When Ra2BeF6 (Fm-3m) is calculated with DFT-r2SCAN, the ρ_calc is 7.15 g/cm3, the ΔE vs. competing phases is 128 meV atom⁻¹ and the cohesive energy per atom is 5.17 eV per atom. When TaSeS (#186) is calculated with r²SCAN+D4, the ρ_calc is 7.63 g/cm3, the ΔE vs. competing phases is 1 meV atom⁻¹ and the total DOS at the Fermi energy is 0.50 per eV per atom. We ran r²SCAN+D4 on W2O3Cl4 (#12) and found that its ρ_calc is 5.09 g/cm3, its ΔE vs. competing phases is 22 meV atom⁻¹ and its total DOS at the Fermi energy is 0.21 per eV per atom. When ordered Cd0.75Zn0.25GeO3 (#148) is calculated with DFT-r2SCAN, the ρ_calc is 6.71 g/cm3, the ΔE vs. competing phases is 18 meV atom⁻¹ and the cohesive energy per atom is 4.37 eV per atom. When the cesium thallium fluoride CsTlF2 (#166) is calculated with r²SCAN+rVV10, the ρ_calc is 6.63 g/cm3, the ΔE vs. competing phases is 45 meV atom⁻¹ and the cohesive energy per atom is 3.59 eV per atom. We ran DFT-r2SCAN on RhAl5 intermetallic (#140) and found that its ρ_calc is 4.00 g/cm3, its ΔE vs. competing phases is 9 meV atom⁻¹, its cohesive energy per atom is 4.36 eV per atom and its total DOS at the Fermi energy is 0.29 per eV per atom. We ran DFT-r2SCAN on Ti3ON (#160) and found that its ρ_calc is 5.16 g/cm3, its ΔE vs. competing phases is 55 meV atom⁻¹, its cohesive energy per atom is 6.28 eV per atom and its total DOS at the Fermi energy is 0.56 per eV per atom. When the vanadium rhodium silicide VRhSi (#62) (spin-restricted) is calculated with DFT-r2SCAN, the ρ_calc is 7.52 g/cm3, the cohesive energy per atom is 5.64 eV per atom and the total DOS at the Fermi energy is 0.273 per eV per atom. We ran DFT-r2SCAN on Ba2Mg3GeSb2 (#194) and found that its ρ_calc is 4.31 g/cm3, its ΔE vs. competing phases is 53 meV atom⁻¹ and its cohesive energy per atom is 3.08 eV per atom. We ran DFT-r2SCAN on the mercury indium aluminum telluride HgInAlTe4 (#82) and found that its ρ_calc is 5.80 g/cm3, its ΔE vs. competing phases is 1 meV atom⁻¹ and its cohesive energy per atom is 2.66 eV per atom. We ran DFT-r2SCAN on Rb2BiH (Cmcm) and found that its ρ_calc is 3.56 g/cm3 and its ΔE vs. competing phases is 13 meV atom⁻¹. When the platinum mercury arsenide Pt5HgAs (#123) is calculated with r²SCAN+rVV10, the ρ_calc is 18.15 g/cm3, the cohesive energy per atom is 5.06 eV per atom and the total DOS at the Fermi energy is 0.395 per eV per atom. We ran r²SCAN+rVV10 on the lanthanum lutetium bismuth oxide LaLuBiO2 (#12) and found that its ρ_calc is 8.81 g/cm3, its ΔE vs. competing phases is 41 meV atom⁻¹, its cohesive energy per atom is 6.33 eV per atom and its total DOS at the Fermi energy is 0.14 per eV per atom. When SrGeF4 (P4/nmm) is calculated with r²SCAN+rVV10, the ρ_calc is 4.65 g/cm3, the ΔE vs. competing phases is 86 meV atom⁻¹ and the cohesive energy per atom is 4.83 eV per atom. We ran DFT-r2SCAN on the thorium cobalt hydride ThCo2H6 (#191) and found that its ρ_calc is 8.28 g/cm3, its cohesive energy per atom is 3.60 eV per atom and its total DOS at the Fermi energy is 0.12 per eV per atom. We ran r²SCAN+rVV10 on Ga2GeI2 (#156) and found that its ρ_calc is 4.98 g/cm3, its cohesive energy per atom is 2.75 eV per atom and its total DOS at the Fermi energy is 0.079 per eV per atom. When BaIn2Te4 (Ama2) is calculated with r²SCAN+rVV10, the ρ_calc is 5.43 g/cm3, the ΔE vs. competing phases is 11 meV atom⁻¹ and the cohesive energy per atom is 3.45 eV per atom. When ScRhSn (Pnma) is calculated with DFT-PBE, the ρ_calc is 7.49 g/cm3, the ΔE vs. competing phases is 63 meV atom⁻¹, the cohesive energy per atom is 5.12 eV per atom and the total DOS at the Fermi energy is 0.36 per eV per atom. We ran r²SCAN+rVV10 on the rubidium potassium gold antimonide RbK2Au3Sb2 (#166) and found that its ρ_calc is 6.88 g/cm3, its ΔE vs. competing phases is -13 meV atom⁻¹ and its cohesive energy per atom is 2.98 eV per atom. When the barium manganese cadmium arsenide Ba2MnCd3As4 (#11) is calculated with r²SCAN+rVV10, the ρ_calc is 6.04 g/cm3, the ΔE vs. competing phases is 25 meV atom⁻¹ and the cohesive energy per atom is 3.24 eV per atom. We ran DFT-PBEsol on Li5Tl2 (R-3m) and found that its ρ_calc is 5.82 g/cm3 and its total DOS at the Fermi energy is 0.34 per eV per atom. We ran DFT-PBEsol on ZrTc3 (Fm-3m) and found that its ρ_calc is 10.32 g/cm3 and its total DOS at the Fermi energy is 1.18 per eV per atom. We ran r²SCAN+rVV10 on Ba3Hf3Ge2S11 (P-1) and found that its ρ_calc is 5.19 g/cm3 and its cohesive energy per atom is 5.32 eV per atom. We ran r²SCAN+rVV10 on antimony telluride iodide (SbTeI) (#156) and found that its ρ_calc is 5.72 g/cm3, its ΔE vs. competing phases is -27 meV atom⁻¹ and its cohesive energy per atom is 2.51 eV per atom. In the lab, SbTeI (orthorhombic) shows a density of 5.96 g/cm³ (X-ray density).